Computed values

crystal & symmetry & system & theory & result & measured \\
\hline
ordered Sn₀.₅Si₁.₅O₃ & R3 & cell parameters taken from SnGe₃O₆ & DFT-HSE06 & me* 1.44 mₑ & - \\
3R graphite (C) & - & uniaxial strain ∥ [0001]: -1% & r2SCAN+rVV10 & a-axis length 2.457 Å; c-axis lattice parameter 9.925 Å; density 2.306 g/cm^3; mean nearest-neighbour distance 1.419 Å; shortest C nearest-neighbour distance 1.419 Å; longest C–neighbour distance in the first coordination sphere 1.419 Å & unstrained C (hexagonal (graphite), P63/mmc): density = 2.25 g/cm³; unstrained C (rhombohedral graphite, R-3m): a = 2.46, c = 10.061 Å (hexagonal axes, X-ray diffraction) \\